Calculated properties

Ge3SiO8 (#81) | DFT (r2SCAN) | net magnetic moment μ 0.00 μB/atom
Hf2N2Po (#11) | DFT (r2SCAN) | net magnetic moment μ 0.00 μB/atom
Re6Hf2Y (#141) | DFT (r2SCAN) | net magnetic moment μ 0.00 μB/atom
GaFe2B2H (#65) | DFT (r2SCAN) | net magnetic moment μ 0.00 μB/atom